rhombohedral Lu₃Pt₄ (R3̄) / DFT-r2SCAN / electrons per atom (filled shells, Lu 5d): 2.1 / band centre from the Fermi level (filled shells, Lu 5d): -3.36 eV / electrons per atom (filled shells, Lu 4f): 14 / band centre from the Fermi level (filled shells, Lu 4f): -4.76 eV / electrons per atom (filled shells, Pt 5d): 9.0 / band centre from the Fermi level (filled shells, Pt 5d): -3.37 eV